First-principles data

crystal & system & method & remark & energy of the heaped or upright form less the flat-lying form [eV] \\
\hline
Rh_6 on TiN(111) with the next N plane completely substituted by NH groups & non-reacted adsorption configuration & RPBE & the same calculation in r2SCAN+rVV10 missed its lab check; a lower flat form between the capping groups may have been missed; rests on an intact structure that is metastable against reacting with the surface; an idealized termination & -1.68 \\